{"formula": "clean Ru(0001) vs. amorphous HfO2 with 6.7 OH/nm²", "case": "initial uptake of trichloro(cyclopentadienyl)hafnium after the inhibitor bis(dimethylamino)dimethylsilane (100 Pa; a full layer wherever it stays), precursor pressure of 10 Pa", "xc": "transition-state theory on optB88-vdW//r2SCAN+rVV10 (no better than guessing on published processes)", "remark": "r2SCAN+rVV10 missed its lab check on sticking probabilities; first steps on ideal surfaces, not a film's selectivity; one patch of a glass that a learned potential made; this approach missed its lab check on selectivity; uptake on HfO2 is rough; uptake on Ru(0001) may be too high", "log10 of the relative uptake rate on Ru(0001) versus HfO2 at 150 °C": -1.7, "log10 of the relative uptake rate on Ru(0001) versus HfO2 at 250 °C": -1.8, "log10 of the relative uptake rate on Ru(0001) versus HfO2 at 350 °C": -2.7}